{"compound": "MoSSe", "space_group": "P3̄m1", "system": "ultrathin sheet, 3L", "method": "r²SCAN+rVV10", "remark": "doubtful", "ionization potential [eV]": 4.80}
{"compound": "Ni₆As₂P", "space_group": "P6̄", "method": "r2SCAN", "density of states within about 0.4 eV of the Fermi level [states/eV per atom]": 0.531}
{"compound": "SnC", "space_group": "P6₃mc", "system": "neutral interstitial hydrogen, 32-atom simulation cell", "method": "LDA", "net spin moment of the cell [μB]": 0.992, "largest spin moment on one atom [μB]": 0.474}
{"compound": "TaGeSi", "space_group": "P3₂12", "method": "PET-OMAD-S (machine-learned potential)", "volume [Å³ per atom]": 15.1}
{"compound": "AlScGaN₃", "space_group": "I4mm", "system": "(110) face, film thickness 8.6 Å", "method": "HSE03", "calculated smallest direct gap [eV]": 2.470}
{"compound": "Hf2NP", "space_group": "R-3m", "system": "neutral Hf interstitial, 28-atom cell", "method": "PBE", "density of states within about 0.4 eV of the Fermi level [states/eV per atom]": 0.386}
{"compound": "BaSrTi₂O₆", "space_group": "P4mm", "method": "PBEsol", "lattice constant a [Å]": 3.933, "lattice constant c [Å]": 7.953}
{"compound": "Ta2W2Ge3Si5", "space_group": "Pm", "system": "neutral Ta vacancy (next to 3 Ge and 7 Si), 24-atom cell", "method": "r2SCAN", "mean outward shift of the defect site's first shell of neighbours [Å]": -0.064, "largest shift of a host atom [Å]": 0.211}
{"compound": "rutile SnO₂", "system": "(110) face, film thickness 6.8 Å", "method": "r2SCAN", "ionization potential [eV]": 8.08, "experimental value": "SnO2 (P42/mnm): ionisation energy 7.9 eV (valence band maximum relative to vacuum)"}
{"compound": "Fe", "system": "(001) film, about 13 Å thick", "method": "PBEsol", "net moment [μB per atom]": 2.34}
{"compound": "CuAlSnO₄", "space_group": "Imma", "system": "neutral native copper interstitial, 28-atom simulation cell", "method": "PBE", "net spin moment of the cell [μB]": 0.975, "largest spin moment on one atom [μB]": 0.339}
{"compound": "Hf₂GaSi", "space_group": "Pmn2₁", "system": "(100) face, film thickness 7.4 Å", "method": "PBEsol", "remark": "doubtful", "shortest distance between two atoms [Å]": 2.460}